DFT results

With SevenNet-0 (machine-learned potential), we obtain for VMn₃Pd₁₂ (space group No. 123) a modulus of rigidity (Hill average) of 41.97 GPa, a polycrystalline Young's modulus (Hill) of 112.2 GPa, a stiffness matrix element C11 of 144.4 GPa, a stiffness matrix element C12 of 99.88 GPa, a stiffness matrix element C13 of 100.2 GPa and a stiffness matrix element C33 of 141.8 GPa.